First-principles data

Crystal, Space group, Case, Functional, Remark, Result, measured
Ti2TaW3N6, Pmm2, "neutral Ta-on-W antisite (site 2 of 2), 24-atom cell, from the pure elements", SCAN+rVV10, doubtful: it includes the strain energy of another functional's geometry, defect formation energy -2.04 eV, -
Zn₆Ag₆Sr, C2/m, -, rev-vdW-DF2, -, mean density of states in a window of roughly ±0.4 eV centred on EF 0.328 states/eV per atom, -
BiSnTi₄N₂, P6̄m2, -, r2SCAN+rVV10, -, mean density of states in a window of roughly ±0.4 eV centred on EF 0.560 states/eV per atom, -
V5WRu4, P4/mmm, "(101) surface, 11.7 Å film", DFT-HSE06, -, E_vac − EF 3.97 eV, -
Zr₃ScO, Pm3̄m, -, DFT-HSE06, -, mean density of states in a window of roughly ±0.4 eV centred on EF 0.701 states/eV per atom, -
(112̄0) ordered ZnS₀.₅Te₀.₅ surface, R3m, d_slab = 4.0 Å, SCAN, -, electron affinity 2.92 eV, -
(101̄0) CoKCl₃ surface, P6₃/mmc, d_slab = 17.7 Å, DFT-r2SCAN, -, max. atomic spin moment ms 2.626 μ_B, -
Cd4HgS2Se3, R3m, -, PET-MAD-S 1.6+D3(BJ) (machine-learned potential), without LO-TO splitting, highest Γ-point phonon frequency 286 cm^-1, -
In2S3, R-3c, "(11-20) surface, 6.6 Å film", HSE12s, -, calculated bandgap energy 1.90 eV, "bulk In2S3 (β, I41/amd): band gap 2.0 eV (direct)"
SrCO3, P21/m, "(010) surface, 10.1 Å film", DFT-PBEsol, -, calculated lowest direct band-gap energy E_dir 4.208 eV, -
Ga₂S₂Te, I4₁md, "Na atom occupying a Ga lattice site, sublattice concentration 1/16", DFT (LDA), doubtful: it includes the strain energy of another functional's geometry, substitution energy 1.12 eV, -
Al₂NiPtTi₂, P6̄m2, "neutral antisite Al on the Pt sublattice, 36-atom supercell, referenced to the pure elements", DFT-PBEsol, doubtful, defect formation energy 1.93 eV, -
Sn₅AuSb₄, I4/mmm, "neutral Sn self-interstitial, 30-atom supercell, referenced to the pure elements", vdW-DF2, doubtful: it includes the strain energy of another functional's geometry, defect formation energy 2.71 eV, -
CrB-type NbB, Cmcm, "Mg substituting for Nb, 1 in 14", DFT-r2SCAN, -, substitution energy 2.53 eV, -
Mg2HfZn3, P4/mmm, "(110) surface, 8.9 Å film", r2SCAN+D3(BJ)-ATM+SOC, doubtful: it includes the strain energy of another functional's geometry, surface energy γ 1.32 J/m2, -
RuIr3O8, R-3, "neutral Ru-on-Ir antisite, 24-atom cell", r2SCAN-L, -, mean density of states in a window of roughly ±0.4 eV centred on EF 0.603 states/eV per atom, -
La2Fe2GeSi, P4mm, "neutral Ge-on-Si antisite, 24-atom cell, from the pure elements", r2SCAN+rVV10, -, defect formation energy 0.22 eV, -
Fe₄Nb₅Si₄, I4/m, "neutral antisite Nb on the Si sublattice, cell size N_atoms = 26", HISS, -, mean density of states in a window of roughly ±0.4 eV centred on EF 0.373 states/eV per atom, -
Hg₂Rb₄O, C2/m, -, DFT-r2SCAN, -, formation enthalpy -0.57 eV per atom, -
WNb₂TiC₂, Pm, "Si atom occupying a C lattice site (next to 5 Nb and 1 Ti), sublattice concentration 1/8", DFT-r2SCAN, -, mean density of states in a window of roughly ±0.4 eV centred on EF 0.490 states/eV per atom, -
(001) Sn₆Rh₄La surface, I4̄2m, d_slab = 4.8 Å, DFT-HSE06, -, mean density of states in a window of roughly ±0.2 eV centred on EF 0.370 states/eV per atom, -
PdMg₂O₄, Imma, "Li atom occupying a Mg lattice site (6-fold site), sublattice concentration 1/16", r2SCAN+D3(BJ), -, substitution energy 3.77 eV, -
(101̄1) CrV₄ surface, R3̄m, d_slab = 6.9 Å, DFT-PBEsol, -, calculated bandgap energy 0.00 eV, -
Bi₂Mn₂Ba, P2₁/m, -, DFT-r2SCAN, not the ground state, ρ_calc 7.401 g/cm3; average nearest-neighbour interatomic distance 3.013 Å; lattice parameter a 8.270 Å; lattice parameter b 4.338 Å; unit-cell parameter c 8.368 Å; angle β between the conventional lattice vectors a and c 96.12 degrees, -